First-principles data

Crystal; Space group; Functional; Remark; Enthalpy of mixing ΔH_mix from the I-4m2 end members Mg2BiSbN4 and Zn2BiSbN4 [meV atom⁻¹]
Bi1 Mg1 N4 Sb1 Zn1; I-4m2; PBE+D3(BJ); doubtful: the cell and its end members may not have kept one structure; -4.906